Simulation summary

| Compound | System | Functional | Remark | Occupied Kohn–Sham level of H with respect to the conduction-band bottom at charge -1 [eV] |
|---|---|---|---|---|
| a-In-Ga-Zn-O (In:Ga:Zn = 5:1:6) containing an H_i defect | per-site values, averaged | HISS | a learned potential made the glass; leaves out levels buried in the valence band, so may be too shallow | -2.50 |
| interstitial H in amorphous Ga-Zn oxide (Ga:Zn = 5:1) | mean over sites | HISS | a learned potential made the glass; leaves out levels buried in the valence band, so may be too shallow | -3.66 |
| H interstitial in amorphous In-Zn-O (In:Zn = 1:2) | mean over 3 sites with 2 In and 1 Zn nearby | HSE06 | a learned potential made the glass; probably too shallow; leaves out levels buried in the valence band; some of its traps are shallow in r2SCAN, and may ionise in a larger cell | -1.67 |
| a-In-Ga-Zn-O (In:Ga:Zn = 2:1:3) containing an H_i defect | per-site values, averaged | HSE06 | a learned potential made the glass; probably too shallow; leaves out levels buried in the valence band, so may be too shallow | -1.76 |
| a-In-Ga-Zn-O (In:Ga:Zn = 2:2:1) containing an H_i defect | mean over 3 sampled sites with 1 In nearby | HSE06 | a learned potential made the glass; probably too shallow; leaves out levels buried in the valence band | -2.14 |
| a-In-Ga-Zn-O (In:Ga:Zn = 1:2:1) containing an H_i defect | mean over 4 sites with 1 In and 1 Zn nearby | HSE06 | a learned potential made the glass; probably too shallow; leaves out levels buried in the valence band | -2.27 |
| a-In-Ga-Zn-O (In:Ga:Zn = 1:4:1) containing an H_i defect | per-site values, averaged | HSE06 (relaxed in HSE06) | a learned potential made the glass; probably too shallow; leaves out levels buried in the valence band, so may be too shallow | -2.47 |
| interstitial hydrogen in low-density amorphous InGaZnO₄ (5.24 g/cm³) | per-site values, averaged | DD-PBE0 | a learned potential made the glass; leaves out levels buried in the valence band, so may be too shallow | -3.28 |